crystal  space group  case  method  result
W2O3(PO4)2  Pnma  -  DFT (r2SCAN)  rms displacement of O along the a axis at 298 K 0.101 Å; rms displacement u_rms of O along [010] at T = 298 K 0.102 Å; rms thermal displacement of O atoms parallel to c at 298 K 0.101 Å
Li₂CdSiS₄  Pmn2₁  for T = 600 K  DFT (r2SCAN)  frequency ω at which the normalized cumulative κL reaches 50% 33 cm-1; frequency ω at which the normalized cumulative κL reaches 90% 111 cm-1